{"formula": "triclinic Cu1 Mo1 Se4", "sg": "P1", "case": "P1 order with 67% unlike pairs", "xc": "PBEsol", "ΔH_f [eV per atom]": -0.18}